DFT results

Compound; Case; Theory; Remark; Core-level Mg 2p3/2 binding-energy shift (relative to Mg bonded to 4 N in gaseous Mg(iPr-amd)2) [eV]
α-cristobalite SiO2(101) with 4.9 single silanols per nm²; "Mg atom (in C16H36MgN4; bonded to 2 N, and to 2 O of the surface) of reacted bis(N,N'-diisopropylacetamidinato)magnesium (turned into C16H36MgN4 (with H2 from the slab, on O)), coverage 0.61 per nm²"; PBEsol ΔSCF on r2SCAN+rVV10 geometries; "not checked against measurements; other products may be lower"; 0.86